Computed values

CuAgBiF8 in Cm; rev-vdW-DF2; spin polarisation near the Fermi level: -2.00 %; largest spin moment on one atom: 0.611 μB
ZrVSnSe6 in Cm, sheet, 2 layers; r²SCAN+D3(BJ) (remark: doubtful); spin polarisation near the Fermi level: 67.62 %
Al4NiGdGe2 in R-3m; r²SCAN (remark: doubtful); spin polarisation near the Fermi level: 5.25 %
CoIrAcO6 in P312; r²SCAN; spin polarisation near the Fermi level: -22.39 %; largest spin moment on one atom: 1.299 μB